Simulation summary

Q: What does B3LYP-D4/C-PCM give for the first intermediate in the aqueous cleavage of the Si-O bond of SiF3-OTi(OH)3 (a cluster model of a silicate of Ti) by acid hydrolysis with H3O⁺ (3 further explicit waters, etchant at 1 mol/L, associative path; at this point: adduct)?
A: The distance between the central Si and the leaving O is 1.631 Å.

Task: estimate the HSE06-D3(BJ)//r2SCAN+rVV10 result for the etch reaction NiCl2(s) + Hacnac(g) → NiCl(acnac)(g) + HCl(g) (acnac = 4-iminopent-2-en-2-olate) of NiCl2 in its bulk form (R-3m) (remark: only r2SCAN+rVV10 has a lab check's verdict; another spin state is close in energy).
Answer: energy change of the overall reaction per etched atom 2.21 eV

Task: estimate the HSE06 ΔSCF on r2SCAN+rVV10 geometries result for an O atom (bonded to C, and to Al of the surface) of intact adsorbed acetylacetone (enol) on pristine surface of amorphous Al2O3 (coverage 0.90 per nm²) (remark: not checked against measurements; one small patch, and a learned potential made the glass; at best metastable, as a reacted form is lower).
Answer: ΔBE(O 1s) relative to gas-phase acacH (O bonded to C) 0.19 eV

Task: estimate the optB88-vdW on rev-vdW-DF2 geometries result for an ordered monolayer of the carboxylic acid C9H18O2 (R-COOH → RCOO* + ½ H2, R = octyl) on bare Re(0001) (3.81 molecules per nm², 1 per cell) (remark: not checked against measurements).
Answer: average reaction energy per adsorbate (uncoated surface and gas as reference, negative = favourable) -2.38 eV

Q: What does r²SCAN give for a Zn atom (bonded to 4 O at 1.88 to 2.02 Å) in indium zinc oxide (amorphous, 1 In per 3 Zn) (defect-free, quenched sample 5) (remark: such values missed their lab check; a learned potential made the glass)?
A: The zinc-67 quadrupolar coupling C_Q is 23.9 MHz and the EFG asymmetry parameter η is 0.45.

Task: estimate the collision-limit rate theory on PBE0-D3(BJ)//ωB97X-D3(BJ) result for the gas-phase ligand exchange TaH3F2 + BH3 → TaH4F + BH2F (remark: not checked against measurements; no saddle was found, and the real rate may be far lower; the pair may be trapped as a complex).
Answer: upper bound on log10(k∞/cm³ molecule⁻¹ s⁻¹) at 100 °C -19.4, upper bound on log10(k∞/cm³ molecule⁻¹ s⁻¹) at 200 °C -16.9, upper bound on log10(k∞/cm³ molecule⁻¹ s⁻¹) at 300 °C -15.3 and upper bound on log10(k∞/cm³ molecule⁻¹ s⁻¹) at 400 °C -14.1

Task: estimate the LAK on r2SCAN geometries result for a hydroxyl's H at interstitial H (charge -1; with two electrons trapped on metals) in amorphous oxide with a metal composition of In:Ga:Zn = 1:4:1 (remark: such values missed their lab check, which had only other elements; a learned potential made the glass; some sites may ionize in a larger cell; some sites aren't minima in HSE06; most sites include a lasting rearrangement of the glass; most sites are probably less stable than at charge +1).
Answer: site-averaged ²H NMR quadrupolar coupling magnitude C_Q (34 sites) 0.235 MHz, smallest ²H NMR quadrupolar coupling magnitude C_Q in a set of 34 sites 0.083 MHz, highest absolute value of C_Q(²H) across 34 sites 0.314 MHz, variability (1 SD) in the magnitude of the ²H QCC (C_Q) across 34 sites 0.055 MHz, average absolute quadrupolar coupling constant C_Q of H-2, 7 sites with its O bonded to 2 Ga 0.219 MHz and site-averaged ²H NMR quadrupolar coupling magnitude C_Q (7 sites whose oxygen is bonded to 1 indium and 1 gallium neighbours) 0.250 MHz

Task: estimate the r2SCAN with a full core hole result for an O atom (neighbours Ga at 1.78 Å (which has 4 O), In at 2.05 Å (5 O), In at 2.18 Å (6 O)) in amorphous oxide with a metal composition of In:Ga:Zn = 2:3:1 (defect-free, quenched sample 5, 1 eV broadening, energy scale calibrated to ZnO's measured peak) (remark: not checked against measurements; a learned potential made the glass).
Answer: σ_peak (O K-edge absorption, 1st of 3 peaks) 1.05 Mb, maximum cross-section σ_max of O K-edge absorption peak 2 of 3 0.73 Mb and O K-edge NEXAFS cross section at the 3rd of 3 maxima 0.62 Mb

Task: estimate the HSE06-D3(BJ)//r2SCAN+rVV10 result for the reaction Ti* + iPrOH(g) → Ti(OiPr)* + H* (on O) at a top Ti atom (originally bonded to 5 O) on bare rutile TiO2(110) (1.15 nm² cell) (remark: not checked against measurements; sensitive to the slab's thickness).
Answer: ΔE_rxn for the ligand-uptake step -1.70 eV

Task: estimate the r²SCAN result for an O atom (bonded to 2 In and 2 Ga; 3.25 Å from the defect) at an O vacancy holding two H (charge +2; as one H on metal and a hydroxyl; the missing O was bonded to 3 In and 1 Ga; nearest metals In at 2.1 Å, Ga at 2.2 Å, In at 2.2 Å, In at 2.5 Å and In at 3.4 Å) in indium gallium oxide (amorphous, 3 In per 1 Ga) (remark: not checked against measurements; a learned potential made the glass; without the cell's charged background, about 0.2 eV higher per unit of positive charge; with the core hole its sign may differ).
Answer: initial-state O 1s core-level binding energy shift relative to the O average in the defect-free film -0.17 eV and initial-state O 1s core-level binding energy shift relative to the same atom in the defect-free structure 0.22 eV

Q: What does optB88-vdW//rev-vdW-DF2 give for the reaction CH3OH* → CH3* + OH* on Ir(111) precovered with 2.9 PF3 per nm² (1.03 nm² cell) (remark: not checked against measurements)?
A: The surface reaction energy ΔE, each adsorbate in its own cell is -0.02 eV.

Task: estimate the r2SCAN+rVV10 result for the removal of one surface atom as MoCl5(g) on monolayer MoS2 with 8.6 × 10¹⁴ cm⁻² of adsorbed chlorine (1.40 nm² cell) (remark: not checked against measurements; a rebuilt layer, which a real surface needn't reach; an upper bound; its electronic state is in doubt).
Answer: removal energy of the most easily removed site found, with surface species providing any ligands 1.14 eV

Task: estimate the ωB97M-V/C-PCM//B3LYP-D4 result for the aqueous cleavage of the Ti-O bond of Ti(OH)2F-OTi(OH)3 (a cluster model of TiO2) by water (3 further explicit waters, in pure water, hydrolysis) (remark: this method missed its lab check; the change with temperature is unreliable; the metal has fewer neighbors than in many solids, so may react far more easily than its film; the metal may hold too few waters; ωB97M-V's barriers on metals are below measured ones; forms with a further bridge, which can be much lower, were left out).
Answer: base-10 logarithm of the per-bond Eyring rate (s⁻¹) in neat water at 80 °C 3.9

Task: estimate the transition-state theory on r2SCAN+rVV10 result for the reaction Si-H + HBr → Si-Br + H2 of one molecule with one Si-H bond in hydrogenated amorphous silicon carbonitride (SiCN:H) with 21% H (modelled as Si46N32C26H28) (at one 1.5 Å bond picked as typical, with the attacked Si bonded to H at 1.50, C at 1.82, C at 1.84 and C at 1.88 Å, and the leaving H to 1 Si) (remark: not checked against measurements; the glass is a bond-switching model; other bonds change too; this glass's gap and easiest reactions may be those of defects; no tunnelling or back reaction).
Answer: log10(k/s⁻¹) at 400 °C, with the molecule already next to the bond 10.4, log10 of the reaction rate per bond in s⁻¹ at 400 °C, in equilibrium with the gas at 1 bar -5.5, log10(k/s⁻¹) at 900 °C, with the molecule already next to the bond 11.7 and log10 of the reaction rate per bond in s⁻¹ at 900 °C, in equilibrium with the gas at 1 bar -0.6

Q: What does GGA-PBEsol give for the band of the Hf-O stretch of O bonded to C and Hf (mixed with the bend of OH bonded to Hf and Si; one mode per cell) at the reacting site after the step O-HfCl3* + MeOH → O-HfCl2(OMe)* + HCl (earlier: HfCl4 binds at O-H and loses Cl as HCl) on α-cristobalite SiO2(101) with 4.9 single silanols per nm² (1.6 nm² cell) (remark: not checked against measurements; the product may have lower forms; less sure, as it couples to atoms that were held)?
A: The integrated IR absorption intensity per cell, polarised along the surface normal is 0.7 km/mol.

Task: estimate the HSE06 on r2SCAN geometries result for the recoil ejection of S from the surface of reconstructed clean monoclinic HfO2(001) after replacing O with S at a density of 2.8 per nm² (kick along the outward normal to the S atom, which has 2 S-Hf bonds to the surface and is outermost, 1.06 nm² cell at 0 K) (remark: not checked against measurements).
Answer: rigid dissociation energy for loss of neutral S (no atoms relaxed) 7.74 eV